Computed values

formula & symmetry & theory & result \\
\hline
Ge1 Li2 Pb1 Se4 & No. 121 & r²SCAN shifted to the HSE06 gap with spin–orbit coupling & index of refraction at 589 nm for light polarized perpendicular to the c-axis 3.46; n (E ∥ c, λ = 589 nm) 3.53 \\
germanium ditelluride & No. 43 & r²SCAN+rVV10 shifted to the HSE06 gap & long-wavelength refractive index 3.10; high-frequency dielectric constant 9.60; RI at 589 nm 3.84; birefringence Δn at long wavelengths 0.130; 589 nm birefringence 0.307; direct absorption edge (α = 1 μm⁻¹) 1.36 eV \\
Co1 Fe1 Hf4 P2 & No. 6 & r2SCAN & second-order elastic constant C46 11.6 GPa \\
Ca2 Nb1 O6 Rh1 & No. 14 & r2SCAN & effective mass of holes along c* 3.7 mₑ; hole eff. mass (b direction) 4.7 mₑ; hole effective mass along the a axis 5.1 mₑ \\
Sn1 Ti1 Zr1 & No. 129 & r2SCAN & average spin moment per Ti atom including induced moments 1.05 μB \\
Al1 Cr4 Cu1 S8 & No. 216 & r2SCAN & B/G 2.05; compressional wave velocity 6.57 km/s; transverse sound velocity 3.57 km/s; average sound speed v_avg 3.98 km/s; characteristic Debye temperature Θ 456 K; minimum lattice thermal conductivity 1.1 W/(m K) \\
Ir3 Ru1 Y4 & No. 123 & r2SCAN & λ_dip (reflectance) 460 nm; reflectivity at the bottom of the spectral dip 34 % \\
Ca2 Ga3 Ir4 Zr1 & No. 115 & r2SCAN & avg. Im ε_inter for λ from 800 to 2500 nm 26 \\